First-principles data

Calculations on the (001) surface plane of Co4 Fe1 Ni4 [#139] (3.5 Å thick) with DFT (PBEsol) (remark: doubtful) yield a density of states within about 0.2 eV of the Fermi level of 1.543 states/eV per atom and a spin polarisation near the Fermi level of -72.29 %.
Calculations on Zn substituting for Au (site 1 of 3) in AuSnSb [R3] (1 in 12) with r2SCAN meta-GGA yield a substitution energy of 0.23 eV.
Calculations on a neutral O self-interstitial (O_i) in O3 Pb1 Zr1 [#74] (calculated in a cell of 30 atoms) with SOGGA yield a calculated widest gap near the Fermi level of 1.523 eV and a calculated gap between filled and empty levels of 0.299 eV.
With DFT (PBEsol), we obtain for the (100) surface plane of Cd1 O4 Se1 [#31] (9.9 Å thick) an electron affinity of 5.81 eV.
Calculations on a neutral Ti vacancy (VTi) in C3 Nb2 Ta1 Ti1 [#160] (calculated in a cell of 28 atoms) with MGGAC yield a density of states within about 0.4 eV of the Fermi level of 0.336 states/eV per atom.
Calculations on a sheet of BiSb3SeTe5 [Cm] (1 layer) with r2SCAN+D4 (remark: doubtful) yield an electron affinity of 4.17 eV.
Calculations on Co3 Ni1 Ta1 Zr1 [#160] with BEEF-vdW yield a net moment of 0.13 μB/atom.
Calculations on a Pd-for-Rh substitution (PdRh) in Co1 Rh1 Ru1 [#156] (1 out of 9) with HSE06 hybrid DFT yield a largest spin moment on one atom of 2.240 μB.
Calculations on Ca4GeTe3Se2 [P1] with DFT-LDA (remark: doubtful: it includes the strain energy of another functional's geometry) yield an energy of formation of -1.46 eV/atom.
Calculations on Se2 Ta1 [#64] with DFT-LDA yield a density of states within about 0.4 eV of the Fermi level of 0.693 states/eV per atom.
Calculations on Au5 Pd4 [#139] with SevenNet-l3i5 (machine-learned potential) yield an energy of formation of -0.09 eV/atom.
Calculations on a Sn-for-Sb substitution (SnSb) in Ca1 H1 Sb1 Zn1 [#160] (x_Sn = 25%) with AM05 yield a calculated gap between filled and empty levels of 0.000 eV.